Calculated properties

Compound & Symmetry & Case & Method & Remark & Surface energy per unit area [J/m^2] \\
\hline
Cr$_2$SbTe(11-20) surface & P-6m2 & 4.0-Å-thick slab & MACE-MPA-0 (machine-learned potential) & - & 0.46 \\
C$_2$WZr(11-20) surface & P-6m2 & 9.1-Å-thick slab & optB88-vdW & doubtful: it includes the strain energy of another functional's geometry & 2.71 \\
N$_2$RuZr(11-20) surface & R-3m & 9.9-Å-thick slab & DFT-LDA & doubtful: it includes the strain energy of another functional's geometry & 3.28 \\
iridium (Ir) & - & (110) slab, 6.8-Å-thick slab & PET-MAD-S 1.6 (machine-learned potential) & - & 2.88 \\